Computed values

According to GGA-PBEsol, Al2S3 (space group R3) has a minimum optical phonon frequency ω_min at the Γ point (imaginary modes negative) of 78.55 cm-1, an average ε_∞ of 5.334, a long-wavelength refractive index n_∞ averaged over polarisation directions of 2.309 and an optical birefringence (extraordinary minus ordinary) of 0.045.

At the SevenNet-0 (machine-learned potential) level, Hg8Te3Se2S3 (space group P4mm) shows a minimum optical phonon frequency ω_min at the Γ point (imaginary modes negative) of -46.11 cm-1.